Simulation summary

formula & symmetry & system & functional & remark & result \\
\hline
CaZnHf2N4 & Cmcm & Lu substituting for Ca, 1 in 4 & r2SCAN & - & substitution energy E_sub -0.4 eV \\
Pt₃Ni₇ & C2/m, monoclinic & - & MEAM (force field) & - & V/N 12 Å^3/atom \\
Sr₂MgPd₄Sb₃ & P4̄m2, tetragonal & neutral Sb-site vacancy (V_Sb) (5-fold site), 30-atom host supercell & r2SCAN & - & density of states N(E) averaged over approximately EF ± 0.4 eV 0.397 states/eV per atom \\
In₂GaAl₃As₆ & P1, triclinic & Si at the Ga position (Si_Ga), 1-in-4 replacement & LDA & - & computed maximum gap around the Fermi energy 0.456 eV; computed energy separation between the highest filled and lowest empty states 0.000 eV \\
FePt2Ni & P4/mmm & Sn substituting for Ni, 1 in 8 & PBEsol & doubtful & total spin moment per cell 35.37 μ_B \\
(110) Heusler TiNi₂Al surface & - & 8.2 Å slab & MEAM (force field) & - & surface energy σ 2.0 J m-2 \\
ZrTa₅Al₂C₄ & P3̄m1, trigonal & vanadium at the Ta position (site 3 of 3), 1-in-20 replacement & r2SCAN & - & cell length a 3.120 angstrom; lattice constant c 19.17 angstrom; average distance from the dopant site to its 6 nearest neighbors 2.186 angstrom; ΔV_atom/V_atom -0.572 % \\
Sb₆S₄Te₅ & Cm, monoclinic & - & LDA & doubtful: the gap is so narrow that the bands may be inverted & hole effective mass mh* harmonically averaged over directions 0.199 m₀ \\
W₂C & - & thin (112̄0)-oriented layer, ~10 Å thick, outermost W replaced by Nb & PBEsol & - & workfunction 3.4 eV \\
Ta₄IrRhNi₁₆ & P1̄, triclinic & - & BLYP & doubtful: the average over energy may be far from the value at the Fermi level itself, and can even change the other way & density of states N(E) averaged over approximately EF ± 0.4 eV 0.989 states/eV per atom \\
BaCaCuAl & R3m & neutral Ca-on-Ba antisite, 28-atom cell & TM & - & density of states N(E) averaged over approximately EF ± 0.4 eV 0.907 states/eV per atom \\
LaAuSi & P6₃/mmc, hexagonal & Cu at the Au position (Cu_Au), 12.5% Cu-doped & r2SCAN & - & cell length a 4.342 angstrom; lattice constant c 8.525 angstrom; average distance from the dopant site to its 3 nearest neighbors 2.416 angstrom; ΔV_atom/V_atom -0.934 % \\
Ag5Cu2 & C2/m & - & PET-OMAD-S (machine-learned potential) & - & G_VRH 33.01 GPa; Hill Young's modulus EH 90.77 GPa; Hill-averaged Poisson ratio 0.375; aggregate compressional wave velocity VP 3.974 km/s; transverse elastic wave velocity in the polycrystal 1.778 km/s; Debye temperature ΘD from the average sound velocity 241.4 K \\
Li₄HF₃ & Pm3̄m, cubic & neutral H-site vacancy (V_H), 32-atom host supercell & r2SCAN & - & computed maximum gap around the Fermi energy 3.591 eV; computed energy separation between the highest filled and lowest empty states 1.805 eV \\
TiSn₃SSe₇ & P3m1, trigonal & - & rVV10 & - & computed energy separation between the highest filled and lowest empty states 0.000 eV \\
Sr₂LaRh & Cm, monoclinic & neutral La self-interstitial (Laᵢ), 36-atom supercell, referenced to the pure elements & r2SCAN & - & formation energy 1.0 eV \\
YbMnSb₂ & P4/nmm, tetragonal & Mo at the Mn position (Mo_Mn), 1-in-8 replacement & r2SCAN & doubtful; 4f levels left out & computed energy separation between the highest filled and lowest empty states 0.000 eV \\
SrPtCuGa₂ & Cmme, orthorhombic & Ge at the Ga position (Ge_Ga) (5-fold site), 1-in-12 replacement & PBEsol & - & density of states N(E) averaged over approximately EF ± 0.4 eV 0.468 states/eV per atom \\
(010) MgCdSSe surface & Pmc2₁, orthorhombic & 7.2 Å slab & PBEsol & - & surface energy σ 0.4 J m-2 \\
Co2Pt2Ni5 & C2/m & (100) surface, 10.2 Å film & r2SCAN & - & magnetic moment 1.0 μB per atom \\
(001) Na₂HgF₄ surface & C2/m, monoclinic & 10.2 Å slab & HSE06 & - & average distance from each atom to its closest neighbor 2.231 angstrom; separation of the film's two opposite outermost atomic planes 7.770 angstrom; minimum atomic pair distance r_min 2.166 angstrom \\
(110) CrPt₅ surface & P4/mmm, tetragonal & 3.8 Å slab & r2SCAN & - & density of states N(E) averaged over approximately EF ± 0.2 eV 1.136 states/eV per atom; spin polarisation near the Fermi level 19.87 %; maximum local spin moment 3.649 μ_B \\
Hf₂ZnSi & P1̄, triclinic & - & PBEsol & - & density of states N(E) averaged over approximately EF ± 0.4 eV 0.569 states/eV per atom \\
Ga₂S₂Te & I4₁md, tetragonal & Mn at the Ga position (Mn_Ga), 1-in-12 replacement & HSE06 & doubtful: it includes the strain energy of another functional's geometry & substitution energy E_sub 0.6 eV \\